DFT results

With r2SCAN meta-GGA, we obtain for an O atom (bonded to 2 In and 1 Ga; 2.49 Å from the defect) at interstitial H (charge -1; as H on metal; nearest metals Ga at 1.6 Å, In at 2.1 Å, In at 2.7 Å, Zn at 3.3 Å and In at 3.4 Å) in a-InGaZnO4 (remark: such values missed their lab check; a learned potential made the glass; usually not the lowest form at this charge) a quadrupole coupling C_Q of ¹⁷O of 4.77 MHz and a field-gradient asymmetry η of 0.44.